CdCoSe2 [#115] | optB88-vdW (remark: not the ground state) | total magnetic moment per atom 0.73 μB per atom